## CuAgPSe₄ [I4̄, #82], at 300 K
r2SCAN+rVV10 results
remark: metallic, and in good metals electrons carry most of the heat; the lattice part leaves out scattering by electrons, so may be too high
lattice thermal conductivity (a): 0.83 W/(m K)
lattice thermal conductivity (b): 0.83 W/(m K)
lattice thermal conductivity (c): 0.81 W/(m K)

## rock-salt YSb [Fm-3m]
r2SCAN+rVV10 results
mean on site force constant (Y): 102 N/m
mean on site force constant (Sb): 112 N/m